Computed values

[PBE] CuAu (space group C2/m), (010) surface, 5.5 Å film: surface energy = 1.05 J/m²